| formula | case | functional | remark | result |
|---|---|---|---|---|
| vacant O site near the boundary between non-crystalline SiO2 and non-crystalline InGaZnO4 (model 2) | 0.5 Å into the amorphous InGaZnO4 from interface 2, total charge +2, reaction: H in the O vacancy + H on a nearby anion → the vacancy + H2 | HISS + transition-state theory with a kT/h prefactor | one path at one site in one model; an end point may not be fully relaxed; more than one step, with one saddle converged; not checked against measurements | common logarithm of the forward rate coefficient in s⁻¹, with zero-point correction, at 125 °C -17.3; common logarithm of the forward rate coefficient in s⁻¹, with zero-point correction, at 400 °C -4.7 |
| SiO2/Si0.75Ge0.25(001) strained to Si | Si dangling bond (backed by two Si and one Ge, a model of the Pb1 centre) near the interface, 1.0 Å into the Si0.75Ge0.25 from interface 1, total charge 0, reaction: Si-H + H2O → Si-OH + H2 | HISS + transition-state theory with a kT/h prefactor | one path at one site in one model; not checked against measurements | common logarithm of the forward rate coefficient in s⁻¹, with zero-point correction, at 125 °C -15.0; common logarithm of the forward rate coefficient in s⁻¹, with zero-point correction, at 400 °C -3.4 |
| a Si dangling bond (backed by three Si) near the interface of SiO2 on Si(001) | 0.7 Å into the Si from interface 2, total charge 0, reaction: Si• + H2 → Si-H + H | LC-ωPBE + transition-state theory with a kT/h prefactor | one path at one site in one model; the released atom ends up bonded, not free; an end point may not be fully relaxed; more than one step, with one saddle converged; the same calculation in HSE06 missed its lab check | common logarithm of the forward rate coefficient in s⁻¹, with zero-point correction, at 125 °C 0.4; common logarithm of the forward rate coefficient in s⁻¹, with zero-point correction, at 400 °C 5.7 |
| Si dangling bond back-bonded to three O atoms near the interface of SiO2 on the polar (0001) and (000-1) faces of 4H-SiC | 4.6 Å into the amorphous SiO2 from interface 1, the Si face, (0001), of 4H-SiC against SiO2, total charge 0, reaction: Si• + H2O → Si-OH + H | RPBE + transition-state theory with a kT/h prefactor | one path at one site in one model; a higher saddle may be missing; more than one step, with one saddle converged; not checked against measurements | common logarithm of the forward rate coefficient in s⁻¹, with zero-point correction, at 125 °C 8.2; common logarithm of the forward rate coefficient in s⁻¹, with zero-point correction, at 400 °C 10.3; base-10 logarithm of the reverse rate constant (s⁻¹) including zero-point energy at 125 °C 2.0; base-10 logarithm of the reverse rate constant (s⁻¹) including zero-point energy at 400 °C 6.7 |